DFT results

r2SCAN predicts that Ba3Pd3In8 (Immm) has a plasma frequency of 2.74 eV, a rms Fermi velocity of 5.26 ×10⁵ m/s, a resistivity times mean free path of 36.7 ×10⁻¹⁶ Ω m², a lowest plasma frequency of 2.44 eV, a highest plasma frequency of 3.15 eV and a resistivity times mean free path along best axis of 24.4 ×10⁻¹⁶ Ω m². r2SCAN predicts that AuPt3La2Si4 (P-4m2) has a plasma frequency of 4.81 eV, a rms Fermi velocity of 6.50 ×10⁵ m/s, a resistivity times mean free path of 14.1 ×10⁻¹⁶ Ω m², a lowest plasma frequency of 3.36 eV, a highest plasma frequency of 5.39 eV and a resistivity times mean free path along best axis of 11.6 ×10⁻¹⁶ Ω m². r2SCAN predicts that Rh6SiB2 (Immm) has a plasma frequency of 2.76 eV, a rms Fermi velocity of 2.01 ×10⁵ m/s, a resistivity times mean free path of 14.3 ×10⁻¹⁶ Ω m², a lowest plasma frequency of 2.37 eV, a highest plasma frequency of 3.12 eV and a resistivity times mean free path along best axis of 11.7 ×10⁻¹⁶ Ω m². r2SCAN predicts that La6Al7 (R-3m) has a plasma frequency of 2.53 eV, a rms Fermi velocity of 3.34 ×10⁵ m/s, a resistivity times mean free path of 28.9 ×10⁻¹⁶ Ω m², a lowest plasma frequency of 2.15 eV, a highest plasma frequency of 2.69 eV and a resistivity times mean free path along best axis of 25.9 ×10⁻¹⁶ Ω m².